amorphous InGaZnO4 quenched at 3 K/ps, O atom (bonded to 2 In and 1 Zn; 3.79 Å from the defect) at an O vacancy holding one H (charge -1; as H on metal; the missing O was bonded to 2 Ga and 2 Zn; nearest metals Zn at 1.3 Å, Zn at 1.6 Å, Ga at 2.3 Å, In at 2.8 Å and Ga at 3.2 Å); r2SCAN meta-GGA (remark: not checked against measurements; a learned potential made the glass; it may ionize in a larger cell; metals trap two of the electrons, and in HSE06 such forms are almost never as stable as charge +1; without the cell's charged background, about 0.2 eV higher per unit of positive charge; with the core hole its sign may differ); initial-state contribution to the O 1s binding energy shift from the average over O atoms in the defect-free film -0.55 eV; O 1s binding energy shift without final-state effects, relative to the same atom in the absence of the defect -0.12 eV